Calculated properties

At the PBEsol level, the band of the O-H stretch of OH bonded to Si (2 modes per cell) at the reacting site before the step O-H* + InMe3 → O-InMe2* + CH4 on hydroxylated (101) face of α-cristobalite SiO$_{2}$ with 4.9 OH nm⁻² present as single silanols (1.6 nm² cell) (remark: such values missed their lab check in r2SCAN+rVV10) shows a harmonic freq. (intensity-weighted avg.) of 3588 cm-1. According to r²SCAN+rVV10, the band of the torsion of CH3 bonded to C (mixed with the torsion of CH3 bonded to N; one mode per cell) at the reacting site after the step Hf(NEtMe)4 → Hf(NEtMe)3* + NEtMe* on bare β-Si3N4(0001) (1.5 nm² cell) (remark: such values missed their lab check in r2SCAN+rVV10; the product may have lower forms; less sure, as it couples to atoms that were held) has a band position (harmonic approximation) of 304 cm-1 and a harmonic wavenumber with deuterium substituted for hydrogen of 262 cm-1. According to rev-vdW-DF2, the band of the torsion of OH bonded to Ge (the higher in wavenumber of 2 such; one mode per cell) at the reacting site after the step O-H* + Hf(NEtMe)4 → O-Hf(NEtMe)3* + HNEtMe on Ge(100)-(2×1), with one OH and one H on each dimer, and every OH on the same side of the row (1.3 nm² cell) (remark: the product may have lower forms) has a band position (harmonic approximation) of 748 cm-1. At the r2SCAN level, a vacancy–hydrogen defect pair (V$_{Si}$–H$_{i}$) in zinc-blende Si$_{0.5}$Ge$_{0.5}$ (an ordered alloy, charge -1, C3v symmetry, local vibrational mode: the highest of 2, mainly a stretch of Ge-H) (remark: the ground state's spin is unsure; another spin is lower in r2SCAN) shows a harmonic wavenumber ν̃ of 2041 cm-1, a harmonic frequency calculated in the 64-atom host supercell with one k-point of 1988 cm-1 and a harmonic wavenumber with deuterium substituted for the hydrogen atom of the defect of 1453 cm-1.